First-principles data

| Crystal | Theory | Remark | Result |
|---|---|---|---|
| cubic Si(100) on chalcopyrite MgGeP₂(001), coincidence cell 3 | HSE06 | this method missed its lab check | valence offset (film less substrate) 0.06 eV; conduction offset (film less substrate) -0.89 eV |
| cubic ZrO₂(111) on rhombohedral NaScO₂(0001) | r²SCAN+rVV10 with HSE06 band edges | - | valence offset (film less substrate) -3.88 eV; conduction offset (film less substrate) -4.67 eV |
| I-42d AgAlSe2(101) on I-42d CuInSe2(101), fit 4 | r²SCAN+rVV10 | this method missed its lab check | valence offset (film less substrate) -0.81 eV; conduction offset (film less substrate) 0.95 eV |
| Pm-3m Sr3BiN(110) on C2/c LuNbO4(010) | r²SCAN+rVV10 with HSE06 band edges | - | valence offset (film less substrate) 4.73 eV; conduction offset (film less substrate) 0.25 eV |
| rhombohedral ZnTiO₃(101̄4) on rhombohedral LaSb₅O₁₂(101̄4) | r²SCAN+rVV10 with HSE06 band edges | - | valence offset (film less substrate) -0.11 eV; conduction offset (film less substrate) -0.05 eV |
| Fm-3m PbS(100) on F-43m CdS(100) | r²SCAN+rVV10 with HSE06 band edges | - | valence offset (film less substrate) 1.49 eV |
| cubic HfO₂(110) on orthorhombic GeSe(100) | r²SCAN+rVV10 with HSE06 band edges | - | valence offset (film less substrate) -2.89 eV; conduction offset (film less substrate) 1.21 eV |
| tetragonal AgAlS₂(110) on rhombohedral CaSnF₆(011̄2) | r²SCAN+rVV10 with HSE06 band edges | - | valence offset (film less substrate) 4.86 eV; conduction offset (film less substrate) 0.08 eV |